InNbO4 (Pnc2, orthorhombic), (001) biaxial strain, ε = -2.4% by rMS-RPBEl => ΔE vs. the undeformed cell 12.34 meV per atom, half-trace of the in-plane stress tensor (compression negative) -6.325 GPa
Au2ZnSiS4 (Pmn21, orthorhombic), (001) biaxial strain, ε = -2.4% by GGA-PBEsol => ΔE vs. the undeformed cell 3.917 meV per atom, half-trace of the in-plane stress tensor (compression negative) -1.337 GPa
Ca2Cu2AsSb (P-6m2, hexagonal), (10-10) biaxial strain, ε = +2.4% by HSE06 => ΔE vs. the undeformed cell 9.065 meV per atom, half-trace of the in-plane stress tensor (compression negative) 2.637 GPa
Si5C3 (R3m, rhombohedral), uniaxial [0001] strain of -1% by MACE-MPA-0 (machine-learned potential) => ΔE vs. the undeformed cell 0.818 meV per atom, σ (uniaxial, tension positive) -2.223 GPa
NiAs-type SnCu, (0001) biaxial strain, ε = +2% by rev-vdW-DF2 (remark: doubtful) => ΔE vs. the undeformed cell 7.188 meV per atom
CsPSSe2 (Immm, orthorhombic), uniaxial [100] strain of -1.6% by r²SCAN => ΔE vs. the undeformed cell 0.768 meV per atom, σ (uniaxial, tension positive) -0.470 GPa
Cd2HgZnSe4 (Cm), -1.6% biaxial strain in the (001) plane by GGA-PBEsol => ΔE vs. the undeformed cell 2.759 meV per atom, half-trace of the in-plane stress tensor (compression negative) -1.038 GPa
hexagonal Mg3BN3, uniaxial [1-100] strain of -1.5% by r²SCAN => ΔE vs. the undeformed cell 0.995 meV per atom, σ (uniaxial, tension positive) -1.681 GPa
Ga5Al2As4Sb3 (R3m, rhombohedral), ε_biax = -1.5% in the (10-10) plane, all other strains zero by r²SCAN+D4 => ΔE vs. the undeformed cell 5.861 meV per atom, half-trace of the in-plane stress tensor (compression negative) -2.585 GPa
CaO, uniaxial [110] strain of +1.6% by GGA-PBEsol => ΔE vs. the undeformed cell 1.904 meV per atom, σ (uniaxial, tension positive) 2.980 GPa
CdS (R3m), +2.25% biaxial strain in the (0001) plane by LDA => ΔE vs. the undeformed cell 7.623 meV per atom, half-trace of the in-plane stress tensor (compression negative) 2.215 GPa
RbHS (P21/m, monoclinic), (010) biaxial strain, ε = -0.75% by LDA => ΔE vs. the undeformed cell 0.244 meV per atom, half-trace of the in-plane stress tensor (compression negative) -0.202 GPa
Ba2MgInZn2Ga4 (C222, orthorhombic), (001) biaxial strain, ε = -1% by CHGNet 0.3.0 (machine-learned potential) => ΔE vs. the undeformed cell 0.475 meV per atom, half-trace of the in-plane stress tensor (compression negative) -0.299 GPa
Pb2SnSTe2 (P3m1), +1.6% biaxial strain in the (0001) plane, other dimensions held by PET-OMat-S (machine-learned potential) => ΔE vs. the undeformed cell 3.997 meV per atom, half-trace of the in-plane stress tensor (compression negative) 1.218 GPa
ordered Cd0.4Hg0.6Te (R3m, rhombohedral), (0001) biaxial strain, ε = -1% by Stillinger-Weber (force field) => ΔE vs. the undeformed cell 1.564 meV per atom, half-trace of the in-plane stress tensor (compression negative) -0.739 GPa
LiVF6 (C2/m, monoclinic), uniaxial [001] strain of +2.4% by PET-OMAD-S (machine-learned potential) => ΔE vs. the undeformed cell 0.558 meV per atom, σ (uniaxial, tension positive) 0.585 GPa
RuGa2 (Fddd), +2% biaxial strain in the (100) plane, other dimensions held by r²SCAN-L => ΔE vs. the undeformed cell 10.67 meV per atom, half-trace of the in-plane stress tensor (compression negative) 7.051 GPa
Sr2ZnO3 (Pnma, orthorhombic), (100) biaxial strain, ε = -1% by GGA-PBEsol => ΔE vs. the undeformed cell 1.418 meV per atom, half-trace of the in-plane stress tensor (compression negative) -1.600 GPa
Fr2LuAgBr6 (Fm-3m), +1.5% uniaxial strain along [110] by PET-MAD-S 1.6 (machine-learned potential) => ΔE vs. the undeformed cell 0.605 meV per atom, σ (uniaxial, tension positive) 0.361 GPa
Mo2SSeTe2 (R3m), +1.2% biaxial strain in the (0001) plane by LDA => ΔE vs. the undeformed cell 3.827 meV per atom, half-trace of the in-plane stress tensor (compression negative) 2.385 GPa
kesterite-type Cu2ZnGeS4, (110) biaxial strain, ε = -1.5% by GGA-PBEsol => ΔE vs. the undeformed cell 4.074 meV per atom, half-trace of the in-plane stress tensor (compression negative) -2.414 GPa
Ba2CuAgCd2S5 (Cm, monoclinic), ε_biax = +2.25% in the (001) plane, all other strains zero by GGA-PBEsol => ΔE vs. the undeformed cell 8.840 meV per atom, half-trace of the in-plane stress tensor (compression negative) 2.633 GPa
AgAuS (P21/m, monoclinic), (100) biaxial strain, ε = -2% by rVV10 => ΔE vs. the undeformed cell 4.083 meV per atom, half-trace of the in-plane stress tensor (compression negative) -1.464 GPa
HgZnSeS (Cc, monoclinic), uniaxial [010] strain of -1.2% by r²SCAN => ΔE vs. the undeformed cell 0.679 meV per atom, σ (uniaxial, tension positive) -0.751 GPa